First-principles data

When the zinc tin oxide ZnSnO in I4/mmm is calculated with r²SCAN+rVV10, the formation energy per atom is -0.85 eV/atom.

We ran r²SCAN on Sc2V5Co6Sn2Sb5 in I-4m2 and found that its formation energy per atom is -0.34 eV/atom.

When ZrNbFe4 in F-43m is calculated with GGA-PBEsol, the formation energy per atom is -0.20 eV/atom.

When Ge3MoN3 in P-3m1 is calculated with r²SCAN, the formation energy per atom is -0.18 eV/atom.

When ScTi4P5 in P-3m1 is calculated with r²SCAN+rVV10, the formation energy per atom is -1.39 eV/atom.

When the scandium sulfide Sc2S3 in R-3 is calculated with r²SCAN, the formation energy per atom is -2.18 eV/atom. When Sc2S3 (Fddd) is measured, the formation enthalpy is -1171.5 kJ/mol, or -2.4284 eV/atom (298 K).

When Zn2SiO4 in Fd-3m is calculated with r²SCAN, the formation energy per atom is -2.16 eV/atom. When Zn2SiO4 (R-3) is measured, the formation enthalpy is -391.3 kcal/mol (298 K).

We ran r²SCAN on the indium germanide In3Ge2 in Cmcm and found that its formation energy per atom is 0.08 eV/atom.

We ran r²SCAN+U on the nickel molybdenum oxide Ni2Mo3O8 in P63mc and found that its formation energy per atom is -1.67 eV/atom.

We ran r²SCAN+rVV10 on MgSc2WTe6 in P1 and found that its formation energy per atom is -0.84 eV/atom.

We ran r²SCAN on the indium molybdenum nitride InMoN2 in P63/mmc and found that its formation energy per atom is -0.08 eV/atom.

We ran r²SCAN+rVV10 on the tin tungsten selenide SnWSe5 in P1 and found that its formation energy per atom is -0.42 eV/atom.

When GaSb3O6 in P-1 is calculated with r²SCAN+rVV10, the formation energy per atom is -1.61 eV/atom.

We ran r²SCAN+rVV10 on La2CoTiS5 in Pnma and found that its formation energy per atom is -1.89 eV/atom.

We ran r²SCAN on intermetallic ZrTi2Mn3 in R3m and found that its formation energy per atom is -0.09 eV/atom.

When SrTiO2(TeO3) in P-1 is calculated with r²SCAN, the formation energy per atom is -2.54 eV/atom.